Simulation summary

DFT (r2SCAN) run on SnAgCa in P63mc finished: net magnetization = 0.00 μ_B/atom
DFT (r2SCAN) run on SnNiAc in Pnma finished: net magnetization = 0.00 μ_B/atom
r2SCAN+rVV10 run on TiK2Te2Se in Cmc21 finished: net magnetization = 0.00 μ_B/atom
hybrid DFT (HSE06) run on Pb2AlSbO6 in R3m finished: net magnetization = 0.00 μ_B/atom